Computed values

crystal, symmetry, theory, formation energy [eV/atom]
ZrNi₂Si₂, "I4/mmm, No. 139", r²SCAN, -0.8